Task: estimate the LAK on r2SCAN geometries result for a Ga atom (bonded to 4 O; 3.88 Å from the defect) at an O vacancy (charge 0; the missing O was bonded to 1 In, 2 Ga and 1 Zn; nearest metals Ga at 1.6 Å, In at 2.1 Å, Ga at 2.2 Å, Zn at 2.5 Å and Ga at 2.9 Å) in low-density amorphous InGaZnO₄ (4.75 g/cm³) (remark: such values missed their lab check; a learned potential made the glass).
Answer: C_Q(⁷¹Ga) 8.8 MHz

Q: What does RPBE//r2SCAN+rVV10 give for the reaction O-H* + HfCl4 → O-HfCl3* + HCl (first ligand exchange) on amorphous HfO₂ with a surface OH concentration of 6.7 per nm² (1.19 nm² cell) (remark: r2SCAN+rVV10 missed its lab check on barriers; one patch of a glass that a learned potential made)?
A: The Ea (relative to the adsorbed state) is 0.94 eV, the TS energy vs. separated reactants is -0.01 eV, the reverse reaction barrier relative to the adsorbed product state is 0.29 eV and the max(Ej − Ei) over all states i and later states j of the reaction path, including the desorbed state is 0.94 eV.